Computed values

Formula	Space group	Method	Result
Li2CaHfCl8	P-1	r2SCAN+rVV10	volume 24.8 Å³ per atom
Sr2ScTiO6	C2/m	DFT (r2SCAN)	field gradient Vzz (Sr) -1.44 ×10²¹ V/m²; field gradient's asymmetry (Sr) 0.39; quadrupole coupling size (Sr) 10.6 MHz; highest NQR line (Sr) 1.75 MHz; field gradient Vzz (Sc) -0.27 ×10²¹ V/m²; field gradient's asymmetry (Sc) 0.41